Calculations on the initial uptake of WCl5 after the inhibitor aniline (100 Pa; a full layer wherever it stays) on clean W(110) surface versus an a-SiO2 surface with 4.1 OH groups per nm² (precursor pressure of 10 Pa) with transition-state theory on rev-vdW-DF2//r2SCAN+rVV10 (no better than guessing on published processes) (remark: this method missed its lab check on sticking probabilities; first steps on ideal surfaces, not a film's selectivity; one patch of a glass that a learned potential made; the slab has a lower form; this approach missed its lab check on selectivity; uptake on W(110) may be too high) yield a log10 of the uptake rate on W(110) over that on SiO2 (250 °C) of 1.3, a log10 of the uptake rate on W(110) over that on SiO2 (400 °C) of 2.0 and a log10 of the uptake rate on W(110) over that on SiO2 (550 °C) of 2.3.